Computed values

Compound	Symmetry	Case	Functional	C_Q(²⁵Mg) [MHz]	Voronoi atomic spin population ρ [electrons]
4H-SiC	P63mc	Mg on Si's site next to N on C's site, 4H polytype, charge 0, spin 1/2, on the hexagonal site of C and the quasi-cubic site of Si, about C1 symmetry, nucleus: Mg with 3 C at 2.06 to 2.18 Å and 1 N at 2.07 Å, part of the defect, 2.18 Å from the atom with the most spin	PBEsol on HSE06 geometries	9.18	0.044
MgO	Fm-3m	Pd on Mg's site, charge +1, spin 1/2, about D4h symmetry, nucleus: Mg with 6 O at 2.07 to 2.15 Å, 3.01 Å from the atom with the most spin, mean of 8 alike	PBEsol on HSE06 geometries	1.71	-0.001